Computed values

a-Ga-Zn-O (cation ratio Ga:Zn = 1:5), Zn atom (bonded to 4 O; 3.72 Å from the defect) at an O vacancy (charge 0; the missing O was bonded to 1 Ga and 2 Zn; nearest metals Zn at 1.6 Å, Zn at 1.6 Å, Ga at 2.4 Å, Zn at 2.7 Å and Zn at 2.8 Å) by DFT (r2SCAN) (remark: such values missed their lab check; a learned potential made the glass) => C_Q (e²qQ/h) of ⁶⁷Zn 26.9 MHz, asymmetry parameter η of the electric field gradient tensor 0.30
a-Ga-Zn-O (cation ratio Ga:Zn = 1:2), Zn atom (bonded to 4 O; 3.40 Å from the defect) at interstitial H (charge -1; as H on metal; nearest metals Ga at 1.6 Å, Zn at 1.7 Å, Zn at 2.8 Å, Ga at 3.1 Å and Zn at 3.4 Å) by HSE06 on r2SCAN geometries (remark: such values missed their lab check; a learned potential made the glass; usually not the lowest form at this charge; includes a lasting rearrangement of the glass) => C_Q (e²qQ/h) of ⁶⁷Zn -28.1 MHz
a-In-Zn-O (cation ratio In:Zn = 1:1), Zn atom (bonded to 4 O; 2.76 Å from the defect) at interstitial H (charge -1; as H on metal; nearest metals Zn at 1.7 Å, Zn at 1.8 Å, Zn at 2.8 Å, Zn at 3.1 Å and In at 3.5 Å) by HSE06 on r2SCAN geometries (remark: such values missed their lab check; a learned potential made the glass; usually not the lowest form at this charge) => C_Q (e²qQ/h) of ⁶⁷Zn -22.5 MHz
amorphous InGaZnO$_4$ generated with a cooling rate of 270 K/ps, Zn atom (neighbours O at 1.91 and 1.94 Å; H at 1.55 Å; nearest metal Zn at 2.95 Å; 1.55 Å from the defect) at an O vacancy with one H 2.1 Å away (charge -1; as H on metal; the missing O was bonded to 1 Ga and 3 Zn; the metals nearest to the vacant site are Ga at 1.7 Å, Zn at 1.8 Å, Zn at 2.0 Å, Zn at 2.6 Å and Zn at 2.7 Å) by LAK on r2SCAN geometries (remark: such values missed their lab check; a learned potential made the glass; it may ionize in a larger cell; metals trap two of the electrons, and in HSE06 such forms are almost never as stable as charge +1; includes a lasting rearrangement of the glass) => C_Q (e²qQ/h) of ⁶⁷Zn 54.1 MHz, asymmetry parameter η of the electric field gradient tensor 0.43
a-In-Zn-O (cation ratio In:Zn = 1:5), Zn atom (bonded to 4 O; 2.72 Å from the defect) at an O vacancy holding two H (charge +2; as one H on metal and a hydroxyl; the missing O was bonded to 4 Zn; nearest metals Zn at 1.9 Å, Zn at 2.0 Å, Zn at 2.2 Å, Zn at 2.4 Å and Zn at 2.7 Å) by LAK on r2SCAN geometries (remark: such values missed their lab check; a learned potential made the glass) => C_Q (e²qQ/h) of ⁶⁷Zn 9.7 MHz
amorphous multicomponent oxide with In, Ga and Zn cations in a mole ratio of 1:1:2, Zn atom (bonded to 4 O at 1.87 to 2.09 Å), defect-free, quenched sample 7 by LAK on r2SCAN geometries (remark: such values missed their lab check; a learned potential made the glass) => C_Q (e²qQ/h) of ⁶⁷Zn -22.3 MHz
amorphous multicomponent oxide with In, Ga and Zn cations in a mole ratio of 2:1:3, Zn atom (bonded to 4 O at 1.91 to 2.03 Å), defect-free, quenched sample 4 by r2SCAN with semicore states (remark: such values missed their lab check; a learned potential made the glass) => C_Q (e²qQ/h) of ⁶⁷Zn 20.7 MHz
amorphous multicomponent oxide with In, Ga and Zn cations in a mole ratio of 1:1:4, Zn atom (bonded to 5 O; 3.68 Å from the defect) at an O vacancy holding two H (charge +2; as one H on metal and a hydroxyl; the missing O was bonded to 1 In, 1 Ga and 2 Zn; nearest metals Ga at 1.9 Å, Zn at 2.0 Å, In at 2.6 Å, Ga at 3.3 Å and Zn at 3.5 Å) by LAK on r2SCAN geometries (remark: such values missed their lab check; a learned potential made the glass; the structure isn't a minimum in HSE06) => C_Q (e²qQ/h) of ⁶⁷Zn 14.9 MHz
a-In-Zn-O (cation ratio In:Zn = 1:3), Zn atom (bonded to 4 O; 3.66 Å from the defect) at interstitial H (charge -1; as a hydroxyl; nearest metals Zn at 2.3 Å, Zn at 2.5 Å, Zn at 2.7 Å, In at 2.7 Å and In at 2.7 Å) by DFT (r2SCAN) (remark: such values missed their lab check; a learned potential made the glass; it may ionize in a larger cell; metals trap two of the electrons, and in HSE06 such forms are almost never as stable as charge +1) => C_Q (e²qQ/h) of ⁶⁷Zn 10.7 MHz, asymmetry parameter η of the electric field gradient tensor 0.85
a-Ga-Zn-O (cation ratio Ga:Zn = 2:1), Zn atom (bonded to 4 O; 3.29 Å from the defect) at interstitial H (charge -1; as a hydroxyl; nearest metals Zn at 2.2 Å, Zn at 2.5 Å, Ga at 2.5 Å, Ga at 2.7 Å and Ga at 2.7 Å) by LAK on r2SCAN geometries (remark: such values missed their lab check; a learned potential made the glass; the structure isn't a minimum in HSE06; metals trap two of the electrons; includes a lasting rearrangement of the glass) => C_Q (e²qQ/h) of ⁶⁷Zn 20.7 MHz
a-Ga-Zn-O (cation ratio Ga:Zn = 5:1), Zn atom (bonded to 4 O at 1.90 to 2.09 Å), defect-free, quenched sample 6 by LAK on r2SCAN geometries (remark: such values missed their lab check; a learned potential made the glass) => C_Q (e²qQ/h) of ⁶⁷Zn 19.0 MHz
amorphous multicomponent oxide with In, Ga and Zn cations in a mole ratio of 2:3:1, Zn atom (bonded to 6 O; to 5 O without the defect; 2.55 Å from the defect) at interstitial H (charge -1; as a hydroxyl; nearest metals Ga at 2.4 Å, Zn at 2.6 Å, In at 2.8 Å, Ga at 3.0 Å and Ga at 3.1 Å) by LAK on r2SCAN geometries (remark: such values missed their lab check; a learned potential made the glass; metals trap two of the electrons, and in HSE06 such forms are almost never as stable as charge +1; includes a lasting rearrangement of the glass) => C_Q (e²qQ/h) of ⁶⁷Zn 15.4 MHz
amorphous In-Ga-Zn oxide (In:Ga:Zn = 1:3:6), Zn atom (bonded to 4 O and 1 H; to 4 O without the defect; 2.22 Å from the defect) at an O vacancy with one H 4.0 Å away (charge -1; as H on metal; the missing O was bonded to 2 Ga and 2 Zn; the metals nearest to the vacant site are Ga at 1.3 Å, Zn at 1.8 Å, Zn at 2.0 Å, Zn at 3.1 Å and Ga at 3.6 Å) by DFT (r2SCAN) (remark: such values missed their lab check; a learned potential made the glass; metals trap two of the electrons, and in HSE06 such forms are almost never as stable as charge +1; includes a lasting rearrangement of the glass) => C_Q (e²qQ/h) of ⁶⁷Zn 21.6 MHz, asymmetry parameter η of the electric field gradient tensor 0.72
amorphous Ga-Zn oxide (Ga:Zn = 1:1), Zn atom (bonded to 4 O at 1.92 to 2.05 Å), defect-free, quenched sample 6 by r2SCAN with semicore states (remark: such values missed their lab check; a learned potential made the glass) => C_Q (e²qQ/h) of ⁶⁷Zn 14.6 MHz
amorphous multicomponent oxide with In, Ga and Zn cations in a mole ratio of 3:2:1, Zn atom (bonded to 4 O; 3.73 Å from the defect) at an O vacancy with two H 2.1 and 4.1 Å away (charge +2; as one H on metal and a hydroxyl; the missing O was bonded to 1 In and 2 Ga; the metals nearest to the vacant site are Ga at 2.4 Å, In at 2.5 Å, Ga at 2.6 Å, In at 3.2 Å and In at 3.3 Å) by HSE06 on r2SCAN geometries (remark: such values missed their lab check; a learned potential made the glass) => C_Q (e²qQ/h) of ⁶⁷Zn -20.5 MHz
a-In-Zn-O (cation ratio In:Zn = 2:1), Zn atom (bonded to 4 O; 3.00 Å from the defect) at interstitial H (charge -1; as a hydroxyl; nearest metals In at 2.4 Å, In at 2.5 Å, Zn at 2.6 Å, In at 2.7 Å and In at 2.8 Å) by HSE06 on r2SCAN geometries (remark: such values missed their lab check; a learned potential made the glass; it may ionize in a larger cell; metals trap two of the electrons, and in HSE06 such forms are almost never as stable as charge +1; includes a lasting rearrangement of the glass; the sign means little, as η is near 1) => C_Q (e²qQ/h) of ⁶⁷Zn 21.6 MHz